{"compound": "monoclinic PdH₆C₄O₄(1 0 2) surface", "space_group": "P2₁/m", "method": "r2SCAN+rVV10", "surface energy [J/m²]": 0.12}